Computed values

compound & system & method & remark & ²⁹Si Fermi contact term [MHz] & axial spin-dipolar term b of the ²⁹Si A-tensor (A∥ = a$_{iso}$ + 2b) [MHz] \\
\hline
diamond cubic Si & $\mathrm{Pt_{Si}}$-$\mathrm{Bi_{Si}}$ associate, charge 0, spin 1/2, about Cs symmetry, nucleus: Si with 4 Si at 2.35 to 2.36 Å, 3.47 Å from the atom with the most spin & PBEsol on HSE06 geometries & the ground state is unsure; the isotropic part lacks core polarization & -15.2 & -2.46 \\
4H-SiC & $\mathrm{Au_{i}}$ defect, 4H polytype, charge 0, spin 1/2, about C1 symmetry, nucleus: Si with 4 C at 1.85 to 1.91 Å and 1 Si at 2.45 Å, 2.45 Å from the atom with the most spin & PBEsol on HSE06 geometries & this charge is never the stable one; the isotropic part lacks core polarization & -23.3 & -0.67 \\